Relaxed structures from a DFT study of the reaction Si3H8* → SiH3SiH2* + SiH3* on Si-terminated tetragonal MoSi2(112) precovered with 8.1 Cl per nm²

They can include metastable forms and reference structures, such as a clean host or a free molecule. Learned potentials proposed many of the starting structures, and made any amorphous part.

A slab (Cl10Mo24Si60), relaxed in rev-vdW-DF2 with the first 48 atoms held:
94
Lattice="12.8556 0 0 -3.222 9.6417 0 0 0 27.5" pbc="T T F"
Si 3.178 3.18 6
Si 9.606 3.18 6
Si -0.039 6.394 6
Si 6.389 6.394 6
Si 3.172 9.608 6
Si 9.6 9.608 6
Si 5.609 2.397 6.673
Si 12.036 2.397 6.673
Si 2.392 5.611 6.673
Si 8.82 5.611 6.673
Si -0.825 8.825 6.673
Si 5.603 8.825 6.673
Mo 1.581 1.583 7.321
Mo 8.009 1.583 7.321
Mo 4.793 4.797 7.321
Mo 11.22 4.797 7.321
Mo 1.576 8.011 7.321
Mo 8.004 8.011 7.321
Si 3.982 0.769 7.968
Si 10.41 0.769 7.968
Si 0.765 3.983 7.968
Si 7.193 3.983 7.968
Si 3.977 7.197 7.968
Si 10.404 7.197 7.968
Si 3.196 3.199 8.641
Si 9.624 3.199 8.641
Si -0.02 6.413 8.641
Si 6.407 6.413 8.641
Si 3.191 9.627 8.641
Si 9.619 9.627 8.641
Mo 5.597 2.385 9.289
Mo 12.024 2.385 9.289
Mo 2.38 5.599 9.289
Mo 8.808 5.599 9.289
Mo -0.836 8.813 9.289
Mo 5.591 8.813 9.289
Si 1.57 1.571 9.937
Si 7.997 1.571 9.937
Si 4.781 4.785 9.937
Si 11.209 4.785 9.937
Si 1.564 7.999 9.937
Si 7.992 7.999 9.937
Si 4 0.787 10.609
Si 10.428 0.787 10.609
Si 0.784 4.001 10.609
Si 7.212 4.001 10.609
Si 3.995 7.215 10.609
Si 10.423 7.215 10.609
Mo 3.188 3.188 11.23
Mo -0.025 6.395 11.229
Mo 3.182 9.619 11.216
Mo 9.613 3.183 11.267
Mo 6.435 6.415 11.335
Mo 9.604 9.629 11.296
Si -0.806 8.836 11.838
Si 5.603 2.363 11.874
Si 2.398 5.581 11.881
Si 8.768 5.614 11.872
Si 5.565 8.798 11.929
Si 11.983 2.353 12.051
Si -1.466 4.755 12.512
Si 8.126 7.984 12.515
Si 7.999 1.615 12.555
Si 1.632 1.694 12.625
Si 1.607 8.022 12.587
Si 4.723 4.672 12.721
Mo 4.009 0.801 13.127
Mo -2.335 7.209 13.106
Mo 3.946 7.211 13.124
Mo 7.202 3.918 13.222
Mo 0.842 4.06 13.183
Mo 10.329 0.74 13.288
Si 0.088 6.369 13.796
Si -2.799 9.62 13.827
Si 6.076 6.403 13.851
Si 9.565 5.029 14.014
Si 3.068 2.956 14.234
Si -0.477 8.599 14.31
Si 2.646 9.249 14.428
Si 5.759 2.193 14.463
Si 9.234 2.737 14.467
Si 2.743 5.445 14.504
Si 4.988 9.288 14.483
Cl 7.567 8.306 14.812
Si 11.907 1.468 15.091
Cl -0.235 3.471 15.414
Cl 6.865 5.247 15.484
Cl 2.564 2.152 16.156
Cl 1.887 8.73 16.345
Cl 5.803 2.377 16.538
Cl 9.151 2.894 16.575
Cl 2.712 5.482 16.587
Cl 5.188 9.123 16.577
Cl 11.912 0.809 17.05
